Cu2Cd3P10(11-20) (space group R3m) was studied in r²SCAN+rVV10, where its γ_surf equals 0.89 J m⁻².
Ti4WIr3(114) (space group I4/mmm) was studied in r2SCAN, where its γ_surf equals 2.49 J m⁻².
The (011) surface of Zr3BN (space group Cmcm) was studied in r2SCAN, where its γ_surf equals 1.97 J m⁻².
The (111) surface of Ti3Ge2 (space group P4/mbm) was studied in PBEsol, where its γ_surf equals 2.06 J m⁻².
Within r²SCAN+rVV10, the (20-21) surface of Tl (space group P63/mmc) is found to have a γ_surf of 0.52 J m⁻². As measured, Tl (phase not stated) has a mean surface energy of 0.562 J/m² (545 K, in vacuum or argon).
MgCd2ZnSe4(114) (space group I-4) was studied in r²SCAN+rVV10, where its γ_surf equals 0.70 J m⁻².
Within r2SCAN, La2MgCo2(211) (space group P4/mbm) is found to have a γ_surf of 0.82 J m⁻².
Within r²SCAN+rVV10, the (331) surface of Cu (space group Fm-3m) is found to have a γ_surf of 2.12 J m⁻². As measured, Cu (Fm-3m) has a mean surface energy of 1.7 J/m² (approximate, solid-vapour).
Cu2CdGeTe2S2(120) (space group Pmn21) was studied in r2SCAN, where its γ_surf equals 0.22 J m⁻².
Within r²SCAN+rVV10, NaLuTe2(0001) (space group R-3m) is found to have a γ_surf of 0.50 J m⁻².
K3NbTe4(310) (space group I-43m) was studied in r²SCAN+rVV10, where its γ_surf equals 0.36 J m⁻².
Cr5B3(114) (space group I4/mcm) (no spin) was studied in r2SCAN, where its γ_surf equals 3.71 J m⁻².
Tb3Al(110) (space group Pm-3m) was studied in r2SCAN, where its γ_surf equals 1.18 J m⁻².
The (11-20) surface of NdVGe3 (space group P63/mmc) was studied in PBEsol, where its γ_surf equals 1.23 J m⁻².
Within r2SCAN, the (001) surface of Er3CuGe3 (space group C2/m) is found to have a γ_surf of 1.18 J m⁻².
The (21-30) surface of C40 TaSi2 (space group P6422) was studied in r2SCAN, where its γ_surf equals 2.36 J m⁻².